We ran r2SCAN on the nearest metal to an H on metal at an O vacancy holding two H (charge +2) in amorphous InGaZnO4 (remark: such values missed their lab check, which had only other elements; a learned potential made the glass; some sites aren't minima in HSE06) and found that its size of the quadrupole coupling C_Q of ¹¹⁵In (mean over 4 sites where that is In) is 311 MHz, its size of the quadrupole coupling C_Q of ¹¹⁵In (lowest of 4 sites where that is In) is 137 MHz, its size of the quadrupole coupling C_Q of ¹¹⁵In (highest of 4 sites where that is In) is 527 MHz and its scatter (1σ) of the size of the quadrupole coupling C_Q of ¹¹⁵In (over 4 sites where that is In) is 190 MHz.